Formula, System, Functional, Remark, Initial-state Ga 1s core-level shift (CLS) from the mean Ga binding energy in the defect-free film [eV], Defect-induced initial-state shift in the Ga 1s binding energy of the same atom [eV]
amorphous In-Ga-Zn-O (In:Ga:Zn = 1:4:1), "Ga atom (bonded to 5 O; to 6 O without the defect; 3.35 Å from the defect) at interstitial H (charge -1; as a hydroxyl; nearest metals Ga at 2.4 Å, Ga at 2.5 Å, Ga at 2.6 Å, Ga at 3.0 Å and In at 3.1 Å)", DFT (r2SCAN), "not checked against measurements; a learned potential made the glass; metals trap two of the electrons, and in HSE06 such forms are almost never as stable as charge +1; without the cell's charged background, about 0.2 eV higher per unit of positive charge; with the core hole its sign may differ", 0.35, 0.36